Simulation summary

ordered Cd0.5Zn0.5S (No. 156), -1.5% (0001) biaxial strain by r2SCAN => static dielectric constant 8.8
B2 GdAu, P = 4 GPa by LDA (remark: doubtful) => density of states within about 0.2 eV of the Fermi level 0.930 states/eV per atom, mean Fermi velocity 4.318 10⁵ m/s, spin polarisation near the Fermi level -26.32 %
cubic scandium dodecaboride, -2.25% biaxial strain parallel to (110), zero out-of-plane strain by PBEsol => mean distance to the nearest neighbour 1.736 Å, shortest distance from B to its first shell of neighbours 1.637 Å, longest distance from B to its first shell of neighbours 1.753 Å
TiGeO4 (No. 65), using the SiGeO4 cell parameters by PBE => calculated smallest direct gap 1.499 eV
Sc3RuIr2P3 (Amm2) by LDA => volume 14.5 Å³ per atom
W2SnS6 (No. 156) by PBE+D3(BJ) => density of states within about 0.2 eV of the Fermi level 0.069 states/eV per atom
ordered MoS1.25Se0.75 (No. 6), Pm atomic arrangement with 35% mixed pairs by HSE06 => calculated band gap 1.27 eV
Ca2LaCP (P4mm), at 2 GPa by PBEsol => volume 23.6 Å³ per atom
ordered Sn0.125Si0.875 (No. 8), +1.5% [100] uniaxial strain by r2SCAN => energy relative to the unstrained cell 2.220 meV/atom, uniaxial stress, positive in tension 2.191 GPa
EuZn5Ga (P63/mmc) by PBE+U => largest spin moment on one atom 6.740 μB
AlBN2 (P-62m) by HSE06@PBE => calculated band gap 3.81 eV
GaSb (gallium antimonide) by PBEsol => volume 28.5 Å³ per atom